First-principles data

When the Mn–Be complex (Mn_Ga–Be_i) in gallium(III) nitride (GaN) (charge +1, Cs symmetry, atom: the defect's Be, with 3 N, 3 Ga and 1 Mn as neighbours) is calculated with r²SCAN, the Einstein wavenumber ν̃_E in the stiffest direction with the remaining atoms held fixed is 765 cm^-1, the ν̃_E (intermediate-stiffness axis, all other atoms fixed) is 677 cm^-1 and the single-atom vibrational frequency in the softest direction with all other atoms frozen is 484 cm^-1.
We ran ωB97M-V/C-PCM//B3LYP-D4 on OH⁻ attack on the Si-O bond of Si(OH)2F-OH in water (3 additional explicit water molecules, 1 M etchant, associative mechanism) (remark: this method missed its lab check) and found that its ΔG‡(25 °C, largest rise from reactants or any earlier minimum) is 48.5 kJ/mol and its base-10 logarithm of the per-bond Eyring rate in s⁻¹ at 25 °C and an etchant concentration of 1 mol L⁻¹ is 4.3.
We ran r2SCAN+rVV10 on the removal of one surface atom as TaO2(g) on O/Ta(110) with 13.0 O atoms nm⁻² adsorbed on the originally clean surface (0.92 nm^2 surface supercell) (remark: not checked against measurements; an upper bound) and found that its E_rem, lowest value among the sites found, any ligands sourced from the surface is 8.36 eV.
We ran r2SCAN+rVV10//rev-vdW-DF2 on the surface reaction Al(C2H5)2I* → Al(C2H5)2* + I* over η2-CuAl(001) (Al/Cu termination, b < c < a setting) (remark: this method puts whole depositions too far uphill) and found that its ΔE of reaction with adsorbates at infinite separation is 0.11 eV.
We ran harmonic transition-state theory on r2SCAN+rVV10//rev-vdW-DF2 on the reaction Ir(acac)3* → Ir(acac)2* + acac* on Ir(111) precovered with 3.7 CO per nm² (1.61 nm² cell, acac: acetylacetonate) (remark: the same calculation in rev-vdW-DF2 missed its lab check on clean surfaces' barriers; any barrier to entering the layer is left out; DFT didn't follow the whole path; may be too fast, as any rise to the separated fragments isn't counted) and found that its common logarithm of the reaction probability per surface collision from the gas phase at 300 °C, layer blocking not included is -0.6.
When the reaction O-H* + O-InCl2* → (O)2InCl* + HCl (later ligand exchange; following O-H* + InCl3 → O-InCl2* + HCl; the grafted In is bonded to one O and one OH of the surface) on hydroxylated bixbyite In2O3(111) surface with a bridging OH density of 3.4 nm⁻² (periodic surface cell, 1.78 nm²) is calculated with RPBE//r2SCAN+rVV10 (remark: r2SCAN+rVV10 missed its lab check on barriers), the forward reaction barrier, Ea,fwd is 2.32 eV, the barrier of the reverse reaction, largest rise from a local minimum to a saddle point is 0.16 eV and the energetic span δE, max(Ej − Ei) with state j after state i, desorption included is 2.32 eV.
We ran r2SCAN with HSE06 band edges on the Pt interstitial (Pt_i) in magnesium aluminum oxide spinel (growth conditions chosen to minimise the dopant's formation energy, Pt chemical potential 0 eV referenced to the element) (remark: a lower state may be missing; the guest may have taken a host atom's site; not checked against measurements) and found that its E_f(q = -2, EF = E_VBM) is 19.69 eV.
When an N atom (in C8H24N4Ta; bonded to 2 C and Ta, and to Hf of the surface; one of 2 alike) of the adsorbed product of the step Ta(NMe2)5 → Ta(NMe2)4* + NMe2* on clean m-HfO2(-111) (adsorption density 0.76 nm⁻²) is calculated with r2SCAN on r2SCAN+rVV10 geometries (remark: the product may have lower forms), the N Bader charge (ground state) is -1.31 e, the final-state partial charge on N from Bader analysis, including the charge of the core hole is -1.22 e, the change in adsorbate Bader electron population from the ground state to the core-hole state (overestimates electron transfer) is 0.21 and the range (max − min) of N 1s shifts over like atoms in the initial-state approximation is 0.18 eV.
When the gas-phase dissociative electron attachment e⁻ + AsMe2(OtBu) → AsMe2⁻ + OtBu is calculated with ωB97M-V//ωB97X-D3(BJ) (remark: not checked against measurements), the thermodynamic threshold energy at 0 K is 2.47 eV.
We ran RPBE on rescaled r2SCAN geometries on Cu on one Ru site paired with F displaced from the center of a second, vacant Ru site in ruthenium metal (P63/mmc) (96-site supercell, 3.57 Å apart, on lattice sites 4.27 Å apart, sharing 3 host neighbours, F beside 3 Ru) (remark: the same calculation in r2SCAN missed its lab check on indium's pairs in Cu and Ag; may include binding to the vacancy beside F) and found that its binding energy Eb (positive values indicate an attractive interaction) is 0.014 eV.
When an adlayer of Al(CH3) on Rh(100) (1.16 nm² cell) is calculated with optB88-vdW//rev-vdW-DF2 (remark: not checked against measurements; lies above a mixture of thinner and denser layers in rev-vdW-DF2), the average formation energy per adsorbate at a coverage of 3.4 nm⁻², relative to bulk Al and gas-phase CH4 and H2 is -1.97 eV and the average formation energy per adsorbate at a coverage of 5.2 nm⁻², relative to bulk Al and gas-phase CH4 and H2 is -2.00 eV.
We ran HSE06 ΔSCF on an O atom (bonded to 2 Si at 1.64 to 1.65 Å with an angle of 157°; 2.6 Å from the defect's centre; 2.2 Å into the amorphous SiO2 from the interface) at an O vacancy (charge 0; 3.0 Å into the amorphous SiO2 from the interface) in a stack of SiO2-capped Si0.5Ge0.5(001) pseudomorphically strained to silicon (remark: atoms' shifts narrowly missed their lab check; one small model of the interface; the alloy is an ordered stand-in) and found that its XPS binding-energy shift of O 1s from the same atom's defect-free value is -0.29 eV.
When Ni adatom on clean anatase-TiO2(101), single-adatom limit is calculated with r2SCAN+rVV10 (remark: the adatom is metastable, as it's lower once it enters or rearranges the surface; it lies within the top layers, so is no ordinary adatom), the nearest O neighbor distance at the minimum-energy binding site is 1.90 Å, the vertical adatom height in the most favourable adsorption site, referenced to the clean surface's outermost atom is -0.04 Å, the Bader charge q in the most favorable site is 0.82 e and the adatom spin moment magnitude (Hirshfeld) at the preferred adsorption site is 0.89 μB.
When the gas-phase abstraction ScCp2Cl + GeH3 → ScCp2 + GeH3Cl is calculated with r2SCAN-D4//ωB97X-D3(BJ) (remark: the same calculation in ωB97M-V missed its lab check on transition metals' reaction enthalpies), the 298 K reaction enthalpy is 87.2 kJ/mol.
When the reaction Cr(acac)* + F* + Sn(acac)2(g) → Cr(acac)2* + SnF(acac)(g) at a top Cr atom (originally bonded to 5 F) on fivefold site of CrF3(01-12) (1.27 nm^2 surface supercell) is calculated with RPBE//r2SCAN+rVV10 (remark: not checked against measurements; a state may be metastable; crowded by its periodic images), the ΔE_uptake of the ligand is 0.48 eV.
We ran G0W0@ωB97X-D3(BJ)//ωB97X-D3(BJ) on gaseous AsFBr2 (name: dibromofluoroarsine) (remark: not checked against measurements) and found that its binding energy of occupied level 9 counted down from the HOMO, degenerate levels counted once is 20.3 eV, its binding energy of occupied level 10 counted down from the HOMO, degenerate levels counted once is 24.6 eV, its binding energy of occupied level 11 counted down from the HOMO, degenerate levels counted once is 25.5 eV and its binding energy of occupied level 12 counted down from the HOMO, degenerate levels counted once is 36.8 eV.
We ran HSE06 on r2SCAN geometries on an O atom (bonded to 1 In and 2 Ga at 1.87 to 2.10 Å) in amorphous indium gallium oxide with an atomic In:Ga ratio of 1:5 (no defects, quench #5) (remark: such values missed their lab check; a learned potential made the glass) and found that its ¹⁷O NMR quadrupolar coupling parameter C_Q is 5.23 MHz.
We ran r²SCAN on an O atom (bonded to 3 Ga; 3.33 Å from the defect) at interstitial H (charge -1; as a hydroxyl; nearest metals Ga at 2.5 Å, Ga at 2.6 Å, Ga at 2.9 Å, Ga at 3.2 Å and Ga at 3.2 Å) in amorphous Ga2O3 (remark: such values missed their lab check; a learned potential made the glass; it may ionize in a larger cell; metals trap two of the electrons) and found that its ¹⁷O NMR quadrupolar coupling parameter C_Q is 5.12 MHz and its quadrupole asymmetry parameter η is 0.17.
When Ruddlesden-Popper Sr5Ti4O13 with 1 Al for Ti and 1 Nb for Ti in 2 formula units (lowest arrangement found, stress-free, space group C2, the ideal Ruddlesden-Popper cell's axes a ≤ b, single domain at 0 K and fixed strain) is calculated with GGA-PBEsol (remark: the same calculation in r2SCAN+rVV10 missed its lab check), the lowest principal static dielectric constant is 34.2, the second-largest principal static dielectric constant is 225 and the maximum principal static relative permittivity is 245.
When the reaction Ti(cyclo[CCHCHCHCH])(Cp)* → Ti(Cp)* + cyclo[CCHCHCHCH]* on N/Ti-terminated TiN(100) is calculated with harmonic transition-state theory on RPBE//rev-vdW-DF2, the log10 k_fwd (s⁻¹) at 200 °C is -5.4, the log10 k_fwd (s⁻¹) at 300 °C is -2.1, the log10 k_fwd (s⁻¹) at 400 °C is 0.3 and the 300 °C reverse rate constant per site at unit coverages, log10(k/s⁻¹) is 9.5.
We ran binary-encounter-Bethe (BEB) theory on G0W0 levels//ωB97X-D3(BJ) on gaseous ICl (name: iodine monochloride) (remark: this method missed its lab check) and found that its peak value of the total electron ionisation cross-section Q_ion is 8.75 Å².
When the reaction MoOCl3 + (CH3)2NNH2 → MoO(CH3N(CH3)NH)Cl2 + HCl in the gas phase is calculated with ωB97M-V//ωB97X-D3(BJ), the Eckart transmission coefficient for the highest-energy transition state at 100 °C is 1, the Eckart transmission coefficient for the highest-energy transition state at 200 °C is 1, the Eckart transmission coefficient for the highest-energy transition state at 300 °C is 1 and the Eckart transmission coefficient for the highest-energy transition state at 400 °C is 1.
When an O atom (bonded to 3 In and 1 Zn; 3.95 Å from the defect) at an O vacancy holding two H (charge 0; as two H on metals; the missing O was bonded to 1 In, 2 Ga and 1 Zn; nearest metals Ga at 1.7 Å, Zn at 1.8 Å, In at 2.2 Å, Ga at 3.1 Å and In at 3.7 Å) in amorphous multicomponent oxide with In, Ga and Zn cations in a mole ratio of 2:1:1 is calculated with LAK on r2SCAN geometries (remark: such values missed their lab check; a learned potential made the glass), the ¹⁷O NMR quadrupolar coupling parameter C_Q is 2.50 MHz.
We ran r2SCAN+rVV10 on B2H6 adsorbate on a substrate-free WSe2 monolayer (molecular adsorbate, areal density 0.66 nm⁻²) (remark: not checked against measurements) and found that its adsorption energy (negative if bound) is -0.22 eV.
When interstitial molecular O2 in low-density amorphous InGaZnO4 (ρ = 5.53 g/cm³) (mean of void-adjacent sites) is calculated with DD-PBE0 + transition-state theory with r2SCAN prefactors (remark: a learned potential made the glass; not checked against measurements; it may sooner change its charge at most sites; a lower hop is often missed; one hop doesn't show how mobile it is), the log10 of the per-second rate of O2 relocation over the lowest barrier, 0 charge state, 100 °C is -10.8, the log10 of the per-second rate of O2 relocation over the lowest barrier, 0 charge state, 250 °C is -4.5 and the log10 of the per-second rate of O2 relocation over the lowest barrier, 0 charge state, 400 °C is -1.1.
When Fe at the Si position (FeSi) in trinickel silicide (Ni3Si) (Pm-3m) (rich limits from the elemental reference phases or the onset of spontaneous vacancy formation, neglecting secondary compound phases) is calculated with r²SCAN (remark: not checked against measurements), the solution energy of Fe under Ni-rich conditions, relative to bulk Fe is -0.10 eV and the solution energy of Fe under Si-rich conditions, relative to bulk Fe is 1.64 eV.
We ran rev-vdW-DF2//r2SCAN+rVV10 on acetylacetone (enol) adsorbed on AlN(0001), with three F for every four top Al atoms (molecular adsorbate, areal density 1.00 nm⁻²) (remark: not checked against measurements; the slab has an unscreened polarization field; a bond of the surface opens) and found that its adsorption energy (negative if bound) is -3.49 eV.
We ran r²SCAN on an In atom (bonded to 5 O; 3.71 Å from the defect) at an O vacancy holding one H (charge +1; as H on metal; the missing O was bonded to 2 In and 1 Ga; nearest metals Ga at 1.9 Å, In at 2.3 Å, In at 2.3 Å, Zn at 3.0 Å and In at 3.7 Å) in amorphous multicomponent oxide with In, Ga and Zn cations in a mole ratio of 1:2:1 (remark: not checked against measurements; a learned potential made the glass; without the cell's charged background, about 0.2 eV higher per unit of positive charge; with the core hole its sign may differ) and found that its In 1s binding energy shift without final-state effects, relative to the In average in the defect-free film is 0.02 eV and its initial-state In 1s core-level binding energy shift relative to the same atom in the defect-free structure is 0.18 eV.
We ran r²SCAN on an O atom (bonded to 2 Ga and 1 Zn; 2.87 Å from the defect) at an O vacancy holding two H (charge 0; as two H on metals; the missing O was bonded to 1 Ga and 3 Zn; nearest metals Zn at 2.0 Å, Ga at 2.2 Å, Zn at 2.3 Å, Zn at 2.3 Å and Ga at 3.3 Å) in amorphous Ga-Zn oxide (Ga:Zn = 1:2) (remark: such values missed their lab check; a learned potential made the glass) and found that its ¹⁷O NMR quadrupolar coupling parameter C_Q is 5.19 MHz and its quadrupole asymmetry parameter η is 0.35.
When the recoil ejection of Mo from the surface of initially bare Mo(110), then modified (added S: 4.8 per nm²) (kick along the outward normal to the Mo atom, which has 10 Mo-Mo and 1 Mo-S bonds to the surface and lies 1.83 Å below the highest atom, 0.84 nm² cell at 0 K) is calculated with r2SCAN+rVV10 on r2SCAN geometries (remark: the same calculation in r2SCAN missed its lab check on differences between elements' cohesive energies), the frozen-geometry removal energy E_rem of neutral Mo is 7.54 eV.
We ran r2SCAN on HSE06 geometries on the La–La complex (LaAl–LaAl) in α-aluminum oxide (R-3c) (charge +1, spin 1/2, about C1 symmetry, nucleus: O with 3 Al at 1.87 to 1.97 Å and 1 La at 2.64 Å, with the most spin) and found that its eQV_zz/h at the ¹⁷O nucleus is -5.97 MHz and its Voronoi spin population of the atom is 0.429 electrons.
We ran transition-state theory on rev-vdW-DF2 with r2SCAN+rVV10's prefactor on a single sodium adatom on the hydrogen-terminated (111) surface of silicon (one hydrogen atom per top-layer atom) (remark: the same calculation in r2SCAN+rVV10 missed its lab check on barriers) and found that its hopping rate per path in the easiest direction at 25 °C is 7.7e+09 s⁻¹, its hopping rate per path in the easiest direction at 100 °C is 2.5e+10 s⁻¹ and its hopping rate per path in the easiest direction at 250 °C is 9.7e+10 s⁻¹.